Computed values

BN [F-43m], S on N's site next to a vacancy of N, charge +1, spin 1/2, about Cs symmetry, nucleus: B with 3 N at 1.54 to 1.66 Å and 1 B at 2.00 Å, 2.71 Å from the atom with the most spin by DD-PBE0 on HSE06 geometries (remark: a lower, rearranged state exists) → isotropic ¹¹B hyperfine coupling a 66.7 MHz, axial ¹¹B hyperfine coupling b (A∥ = a + 2b) 9.47 MHz, quadrupole coupling eQVzz/h of ¹¹B 0.78 MHz, net spin on the atom (in its Voronoi cell) 0.104 electrons
MgO, B_Mg-Na_Mg complex, charge +1, spin 1/2, about C1 symmetry, nucleus: B with 3 O at 1.38 to 1.41 Å and 3 Mg at 2.41 to 2.45 Å, part of the defect, 2.96 Å from the atom with the most spin by HSE (remark: in a test radical the isotropic part was over 25% off the all-electron value) → isotropic ¹¹B hyperfine coupling a -0.03 MHz, axial ¹¹B hyperfine coupling b (A∥ = a + 2b) 0.82 MHz